DFT results

| formula | system | theory | remark | ruthenium 3d5/2 electron binding energy below the Fermi level after calibration against a single experimental peak [eV] | Ru 3d5/2 binding energy shift relative to the substrate peak [eV] | Ru 3d5/2 BE shift from the substrate line (initial-state part only) [eV] | core-hole screening contribution to the Ru 3d5/2 BE shift relative to the substrate signal [eV] |
|---|---|---|---|---|---|---|---|
| pristine ruthenium (0001) substrate | surface Ru atom (bonded to H and 9 Ru, and to Al of the adsorbate; 0.1 Å above the adsorbate-free surface's top heavy atom) beside intact adsorbed AlHMe2, adsorbate coverage of 0.99 per nm² | r2SCAN ΔSCF on r2SCAN+rVV10 geometries | its lab check passed, but had no case like this; at best metastable, as a reacted form is lower | 279.75 | -0.25 | -0.31 | 0.06 |